First-principles data

crystal  space group  observed  theory  ρ [g/cm^3]  decomposition energy (negative if stable) [meV atom⁻¹]  cohesive energy of the solid [eV/atom]
EuTiO3  Pm-3m  density = 6.952 g/cm³ (perovskite type, X-ray cell volume)  DFT-r2SCAN  6.95  14  6.53